Simulation summary

[GGA-PBE] PbSrRb2Br6 (P2_1/c), -1.2% [100] uniaxial strain: largest Rb–ligand distance in the first coordination shell = 4.178 Å, ⟨ε_⊥⟩ = 0.298 %